DFT results

Formula; Space group; System; Theory; Remark; Result
IrO2; P42/mnm; C migration by the interstitial mechanism, at rest C takes a site of O and pushes that atom out; DFT (r2SCAN); not checked against measurements; "3D migration energy barrier E_m without zero-point correction 1.80 eV; E_m (3D diffusion, with ZPE) 1.77 eV"
titanium monosilicide; #62; Ar_i diffusion; DFT (r2SCAN); "not checked against measurements; the small cell strains the interstitial, raising its energy; the small cell strains the saddle, raising its energy; the barrier for three-dimensional diffusion is at rougher settings; one hop wasn't confirmed by a DFT saddle, so a barrier may be higher"; "3D migration energy barrier E_m without zero-point correction 2.08 eV; E_m (3D diffusion, with ZPE) 2.07 eV"
Ru2Al3; #139; B_i diffusion; RPBE on rescaled r2SCAN geometries; not checked against measurements; "3D migration energy barrier E_m without zero-point correction 1.98 eV; migration energy E_m for three-dimensional diffusion including r2SCAN ZPE 1.95 eV"
NbC; Fm-3m; O migration by the interstitial mechanism, at rest O takes a site of C and pushes that atom out; DFT (r2SCAN); "not checked against measurements; reaching this path from the most stable site may cost more"; "3D migration energy barrier E_m without zero-point correction 1.39 eV; E_m (3D diffusion, with ZPE) 1.40 eV"